Within PBEsol, V_Mo^0 (site 2 of 3) in a sheet of NbMo3S8 (36-atom simulation cell) is found to have a DOS near EF (about ±0.4 eV) of 0.459 states/eV per atom.
Within HSE06, A15 V3Ir is found to have a DOS near EF (about ±0.4 eV) of 0.412 states/eV per atom.
Cd substituting for Pd (12-fold site) in HfPd5Al (space group P4/mmm) (1 in 20) was studied in PBEsol, where its DOS near EF (about ±0.4 eV) equals 0.138 states/eV per atom.
Within mBEEF, triclinic Ca2AgTeO6 (space group P1) is found to have a DOS near EF (about ±0.4 eV) of 0.256 states/eV per atom.
Within PBEsol, v_V^0 (site 3 of 3) in orthorhombic V3Cr3Mn2 (space group Pmmm) (32-atom simulation cell) is found to have a DOS near EF (about ±0.4 eV) of 0.773 states/eV per atom.
Within PBEsol, a neutral Pt-on-Ca antisite in SrCa2Pt8Pd (space group C2/m) (36-atom cell) is found to have a DOS near EF (about ±0.4 eV) of 0.652 states/eV per atom.
orthorhombic Ta6WCo5 (space group Immm) was studied in PBEsol (remark: not the ground state), where its DOS near EF (about ±0.4 eV) equals 0.975 states/eV per atom, its spin polarization around the Fermi energy equals -0.56 % and its maximum site-projected spin moment equals 1.332 Bohr magnetons.
Within r²SCAN+SOC, a neutral Al-on-La antisite in LaIrAl (space group Pnma) (24-atom cell) is found to have a DOS near EF (about ±0.4 eV) of 0.535 states/eV per atom.
Within HSE03, monoclinic Bi3Te2Se2 (space group C2/m) is found to have a DOS near EF (about ±0.4 eV) of 0.334 states/eV per atom.
rhombohedral In6Al7 (space group R-3m) was studied in optB86b-vdW, where its DOS near EF (about ±0.4 eV) equals 0.402 states/eV per atom.
V_Co^0 in orthorhombic TiCo (space group Pnma) (32-atom simulation cell) was studied in r²SCAN+rVV10, where its DOS near EF (about ±0.4 eV) equals 0.824 states/eV per atom.
Cu_Al in L12 trinickel aluminide (1/8 substitution) was studied in LDA, where its DOS near EF (about ±0.4 eV) equals 1.149 states/eV per atom, its spin polarization around the Fermi energy equals -18.49 %, its net spin magnetic moment per cell equals 5.138 Bohr magnetons and its maximum site-projected spin moment equals 0.235 Bohr magnetons.
V_Zr^0 (9-fold site) in monoclinic ZrRuSi (space group Cc) (36-atom simulation cell) was studied in optB88-vdW, where its DOS near EF (about ±0.4 eV) equals 0.437 states/eV per atom.
Within PBEsol, tetragonal Y3Pt12Sn (space group P4/mmm) is found to have a DOS near EF (about ±0.4 eV) of 0.580 states/eV per atom.
Mg_Cu (site 5 of 5) in orthorhombic Pt4NiCu11 (space group Fmmm) (1/22 substitution) was studied in SCAN+rVV10, where its DOS near EF (about ±0.4 eV) equals 0.592 states/eV per atom.
Within mBEEF, BaPtGe3 (space group I4mm) is found to have a DOS near EF (about ±0.4 eV) of 0.334 states/eV per atom.
Within r²SCAN, Au_Ni (site 5 of 5) in trigonal Co2Pd7Ni5 (space group P3m1) (x_Au = 6.67%) is found to have a DOS near EF (about ±0.4 eV) of 1.034 states/eV per atom, a spin polarization around the Fermi energy of -63.91 %, a net spin magnetic moment per cell of 30.25 Bohr magnetons and a maximum site-projected spin moment of 2.212 Bohr magnetons.
Within PBEsol, N_i^0 in trigonal BaCa3Pd8 (space group P3m1) (36-atom simulation cell) is found to have a DOS near EF (about ±0.4 eV) of 0.448 states/eV per atom.
tetragonal Au4InBiSb2 (space group I4/mmm) was studied in GAM, where its DOS near EF (about ±0.4 eV) equals 0.464 states/eV per atom.
Within r²SCAN, Cu_Ag in trigonal Ca2Ag6Zn (space group P-3m1) (1/18 substitution) is found to have a DOS near EF (about ±0.4 eV) of 0.345 states/eV per atom.
Within HSE12, S_P in orthorhombic In4NP2As (space group Pmm2) (1/8 substitution) is found to have a DOS near EF (about ±0.4 eV) of 0.085 states/eV per atom.
Within HSE06, B_C in hexagonal ZrTiCSe (space group P6_3mc) (1/8 substitution) is found to have a DOS near EF (about ±0.4 eV) of 0.201 states/eV per atom.
La_i^0 in rhombohedral Ba4La3YTe8 (space group R-3m) (32-atom simulation cell) was studied in HSE06, where its DOS near EF (about ±0.4 eV) equals 0.443 states/eV per atom.
Within r²SCAN, orthorhombic TiV13Co2 (space group Imma) (middle impurity pair) is found to have a DOS near EF (about ±0.4 eV) of 1.262 states/eV per atom.
Within rev-vdW-DF2, Sn_Pt^0 (site 4 of 4) in tetragonal Pt9ZnSn2 (space group P4/mmm) (24-atom simulation cell) is found to have a DOS near EF (about ±0.4 eV) of 0.322 states/eV per atom.
Al_Sn in hexagonal Hf4SnC2Bi (space group P-6m2) (1/4 substitution) was studied in LDA, where its DOS near EF (about ±0.4 eV) equals 0.400 states/eV per atom.
A neutral Ti-on-Sn antisite in Ti4SnC2Se (space group P-6m2) (32-atom cell) was studied in LDA, where its DOS near EF (about ±0.4 eV) equals 0.551 states/eV per atom.
V_S^0 (site 3 of 6) in monoclinic SnPtS3Te (space group Cm) (24-atom simulation cell) was studied in rVV10, where its DOS near EF (about ±0.4 eV) equals 0.229 states/eV per atom.
Within optB88-vdW, V_Sn^0 (site 2 of 3) in triclinic Sn3SbBi3 (space group P-1) (28-atom simulation cell) is found to have a DOS near EF (about ±0.4 eV) of 0.547 states/eV per atom.
La6Ir2CoAu (space group R3) was studied in r²SCAN, where its DOS near EF (about ±0.4 eV) equals 0.778 states/eV per atom.
Within r²SCAN-L, Fe6GaGe (space group Fm-3m) is found to have a DOS near EF (about ±0.4 eV) of 0.527 states/eV per atom, a spin polarization around the Fermi energy of -32.65 %, a maximum site-projected spin moment of 2.379 Bohr magnetons and a Fe3Ge–Fe3Ga mixing energy (Pm-3m endmembers as reference) of -7.346 meV/atom.
Within optB86b-vdW, Al_Ni^0 in cubic TiRuNiAl (space group F-43m) (32-atom simulation cell) is found to have a DOS near EF (about ±0.4 eV) of 0.689 states/eV per atom.